Calculated properties

compound  theory  remark  result  experimental value
cubic GeTe(100)/6H SiC(10-10) junction  r²SCAN+rVV10 with HSE06 band edges  -  VBO (GeTe − SiC) 2.01 eV; CBO (GeTe − SiC) -0.62 eV  -
tetragonal GeO$_2$(100)/hexagonal Si$_3$N$_4$(11-20) junction  r²SCAN+rVV10 with HSE06 band edges  -  VBO (GeO$_2$ − Si$_3$N$_4$) -0.11 eV; CBO (GeO$_2$ − Si$_3$N$_4$) -2.15 eV  -
hexagonal CdSe(10-10)/rhombohedral Al$_2$O$_3$(0001) junction  r²SCAN+rVV10 with HSE06 band edges  -  VBO (CdSe − Al$_2$O$_3$) 3.19 eV; CBO (CdSe − Al$_2$O$_3$) -3.54 eV  -
R-3m AgScO2(0001) on R-3 MgPSe3(0001)  r²SCAN+rVV10 with HSE06 band edges  -  VBO (AgScO$_2$ − MgPSe$_3$) 2.02 eV; CBO (AgScO$_2$ − MgPSe$_3$) 2.54 eV  -
AlAs(110)/ZnGeAs$_2$(110) junction  r²SCAN+rVV10 with HSE06 band edges  not checked against measurements  VBO (AlAs − ZnGeAs$_2$) -0.68 eV; CBO (AlAs − ZnGeAs$_2$) 0.28 eV  -
CrN(100)/cubic CdS(100) junction  r²SCAN+rVV10 with HSE06 band edges  -  VBO (CrN − CdS) 1.24 eV; CBO (CrN − CdS) 0.75 eV  -
barium nickelate (11-20) (P63/mmc) on a HgCdTe2(100) (P-4m2) [zincblende (110)] substrate  r²SCAN+rVV10 with HSE06 band edges  -  VBO (BaNiO$_3$ − HgCdTe$_2$) -2.05 eV; CBO (BaNiO$_3$ − HgCdTe$_2$) 0.71 eV  -
InGaP$_2$(112) [zincblende (110)]/AlInP$_2$(112) [zincblende (110)] junction, fit 2  r²SCAN+rVV10 with dielectric-dependent hybrid r²SCAN band edges  not checked against measurements  VBO (InGaP$_2$ − AlInP$_2$) 0.32 eV; CBO (InGaP$_2$ − AlInP$_2$) -0.16 eV  -
BaAgP(0001)/GaAs(111)B junction  r²SCAN+rVV10 with HSE06 band edges  -  VBO (BaAgP − GaAs) 0.40 eV; CBO (BaAgP − GaAs) -0.17 eV  -
ZnGeP$_2$(110)/CuGaS$_2$(110) junction  r²SCAN+rVV10 with HSE06 band edges  not checked against measurements  VBO (ZnGeP$_2$ − CuGaS$_2$) 0.38 eV; CBO (ZnGeP$_2$ − CuGaS$_2$) 0.06 eV  -
ScAlN$_2$(100) [wurtzite (11-20)]/MgBe$_2$N$_2$(0001) junction  r²SCAN+rVV10 with HSE06 band edges  -  VBO (ScAlN$_2$ − MgBe$_2$N$_2$) -0.24 eV; CBO (ScAlN$_2$ − MgBe$_2$N$_2$) -1.46 eV  -
MoSe$_2$(0001)/WSe$_2$(0001) junction  r²SCAN+rVV10 with HSE06 band edges  -  VBO (MoSe$_2$ − WSe$_2$) -0.17 eV; CBO (MoSe$_2$ − WSe$_2$) -0.18 eV  the interface of WSe2 with MoSe2: valence band offset = 300 meV (WSe2's edge is the higher, monolayer heterobilayer, valence band edge at K, sub-micrometer ARPES)
Ge(110)/AlP(110) junction  r²SCAN+rVV10  -  VBO (Ge − AlP) 1.71 eV  -
F-43m BAs(100) on F-43m BeS(100), fit 3  r²SCAN+rVV10  this method missed its lab check  VBO (BAs − BeS) 2.88 eV; CBO (BAs − BeS) 0.62 eV  -
InGaP$_2$(100) [zincblende (110)]/Sr$_2$In$_2$O$_5$(100) junction  r²SCAN+rVV10 with HSE06 band edges  -  VBO (InGaP$_2$ − Sr$_2$In$_2$O$_5$) 0.89 eV; CBO (InGaP$_2$ − Sr$_2$In$_2$O$_5$) 0.37 eV  -
Ca$_2$SnO$_4$(010)/Bi$_2$O$_2$Se(112) junction  r²SCAN+rVV10 with HSE06 band edges  -  VBO (Ca$_2$SnO$_4$ − Bi$_2$O$_2$Se) -2.66 eV  -
GaAs(110)/SiGe(110) junction  r²SCAN+rVV10 with HSE06 band edges  not checked against measurements  VBO (GaAs − SiGe) -0.27 eV; CBO (GaAs − SiGe) 0.02 eV  -
Cu$_2$CdGeSe$_4$(001)/Sb$_2$Se$_3$(100) junction  r²SCAN+rVV10 with HSE06 band edges  -  VBO (Cu$_2$CdGeSe$_4$ − Sb$_2$Se$_3$) 0.65 eV; CBO (Cu$_2$CdGeSe$_4$ − Sb$_2$Se$_3$) 0.14 eV  -
CuAlSe$_2$(110)/BeTe(110) junction  r²SCAN+rVV10 with HSE06 band edges  -  VBO (CuAlSe$_2$ − BeTe) -0.50 eV  -
Cm B4C(010) on Fm-3m PbSe(100)  r²SCAN+rVV10 with HSE06 band edges  -  VBO (B$_4$C − PbSe) -1.34 eV  -
YF$_3$(010)/Cu$_3$VS$_4$(110) junction  r²SCAN+rVV10 with HSE06 band edges  -  VBO (YF$_3$ − Cu$_3$VS$_4$) -5.92 eV; CBO (YF$_3$ − Cu$_3$VS$_4$) 2.39 eV  -
Si$_2$N$_2$O(110)/InGaN$_2$(010) [wurtzite (10-10)] junction  r²SCAN+rVV10 with HSE06 band edges  -  VBO (Si$_2$N$_2$O − InGaN$_2$) -1.55 eV; CBO (Si$_2$N$_2$O − InGaN$_2$) 3.51 eV  -
AgAuF$_4$(112)/rhombohedral InSe(0001) junction  r²SCAN+rVV10 with HSE06 band edges  -  VBO (AgAuF$_4$ − InSe) -1.70 eV; CBO (AgAuF$_4$ − InSe) -0.53 eV  -
CuAlTe$_2$(001)/cubic CdSe(100) junction, fit 2  r²SCAN+rVV10 with dielectric-dependent hybrid r²SCAN band edges  not checked against measurements  VBO (CuAlTe$_2$ − CdSe) 1.25 eV; CBO (CuAlTe$_2$ − CdSe) 1.73 eV  -